Simulation summary

PBEsol predicts that Co3FeMn4Ti4V4 in I4mm, tetragonal has an average volume per atom of 12.0 A^3/atom.